At the DD-RSH-CAM level, Mo replacing Ga (Mo_Ga) in monoclinic GaAl7N8 (Cm) (alloy with an ordered atomic arrangement) shows a distance from the Mo atom to its nearest neighbour, N (charge +3) of 1.84 Å, a displacement of the Mo atom from the lattice site (charge +3) of 0.03 Å, a distance from the Mo atom to its nearest neighbour, N (charge +2) of 1.88 Å, a displacement of the Mo atom from the lattice site (charge +2) of 0.09 Å, a distance from the Mo atom to its nearest neighbour, N (charge +1) of 1.96 Å and a displacement of the Mo atom from the lattice site (charge +1) of 0.13 Å.